- gaseous ZnEt2(NHMe2), name: (dimethylamine)diethylzinc: r²SCAN-D4//ωB97X-D3(BJ) (remark: not checked against measurements) vertical ionization potential 7.48 eV, adiabatic ionization energy 6.77 eV
- gaseous IrI, name: iridium monoiodide: CCSD(T)//ωB97X-D3(BJ) (remark: not checked against measurements) vertical ionization potential 8.41 eV
- gaseous SeOCl, name: chlorooxoselenium: r²SCAN-D4//ωB97X-D3(BJ) (remark: not checked against measurements) vertical ionization potential 9.62 eV, adiabatic ionization energy 9.57 eV, vertical electron affinity EA_v 1.60 eV
- gaseous RuCpCl, name: chloro(cyclopentadienyl)ruthenium: CCSD(T)//ωB97X-D3(BJ) (remark: not checked against measurements) vertical ionization potential 8.03 eV, adiabatic ionization energy 7.86 eV, vertical electron affinity EA_v 0.52 eV
- gaseous RhOI, name: iodooxorhodium: B2GP-PLYP-D3(BJ)//ωB97X-D3(BJ) (remark: not checked against measurements) vertical ionization potential 9.35 eV, adiabatic electron affinity (EA_a) 2.78 eV
- gaseous GaHF, name: fluorohydridogallium: PBE0-D3(BJ)//ωB97X-D3(BJ) (remark: not checked against measurements) vertical ionization potential 9.09 eV, adiabatic ionization energy 7.98 eV, vertical electron affinity EA_v 1.26 eV, adiabatic electron affinity (EA_a) 1.64 eV, anion vertical electron detachment energy (VEDE) 1.89 eV
- gaseous Si(iPr)F2, name: difluoro(isopropyl)silicon: ωB97M-V//ωB97X-D3(BJ) (remark: not checked against measurements) vertical ionization potential 8.39 eV, adiabatic ionization energy 7.28 eV, vertical electron affinity EA_v 1.09 eV, anion vertical electron detachment energy (VEDE) 2.26 eV
- gaseous PHCl2, name: dichlorophosphine: r²SCAN-D4//ωB97X-D3(BJ) (remark: this method's mean absolute error is over its lab check's limit) vertical ionization potential 9.89 eV
- gaseous Co(OAc), name: (acetato)cobalt: B2GP-PLYP-D3(BJ)//ωB97X-D3(BJ) (remark: not checked against measurements; spin-contaminated; an electronic state is unsure) vertical ionization potential 7.18 eV, adiabatic ionization energy 6.94 eV, vertical electron affinity EA_v 1.09 eV, adiabatic electron affinity (anion optimises to a rearranged structure) 1.40 eV
- gaseous BH3(PH3), name: trihydrido(phosphine)boron: PBE0-D3(BJ)//ωB97X-D3(BJ) (remark: not checked against measurements) vertical ionization potential 10.98 eV, adiabatic ionization energy 9.36 eV
- gaseous Mg(vinyl)2, name: divinylmagnesium: PBE0-D3(BJ)//ωB97X-D3(BJ) (remark: not checked against measurements) vertical ionization potential 8.58 eV, adiabatic ionization energy 8.27 eV, adiabatic electron affinity (EA_a) 0.38 eV, anion vertical electron detachment energy (VEDE) 0.91 eV
- gaseous Nb(NtBu)(NEt2), name: (tert-butylimido)(diethylamido)niobium: ωB97M-V//ωB97X-D3(BJ) (remark: not checked against measurements; a ground state's spin is unsure) vertical ionization potential 6.12 eV, adiabatic ionization energy (AIE) including structural rearrangement of the cation 5.33 eV